Calculated properties

crystal  case  functional  remark  E_B(Zn 2p3/2) (adsorbate-free surface E_vac = 0, calibrated to one experimental line) [eV]
fluorinated wurtzite ZnO(10-10) with 11.9 F per nm²  surface Zn atom (bonded to O and 2 F, and to O of the adsorbate; 0.9 Å below the adsorbate-free surface's top heavy atom) beside intact adsorbed MeOH, coverage 0.75 per nm²  HSE06 ΔSCF on r2SCAN+rVV10 geometries  its lab check passed, but had no case like this; the surface is metastable, as it has a lower form; its calibration, in a metal, may not carry over  1028.10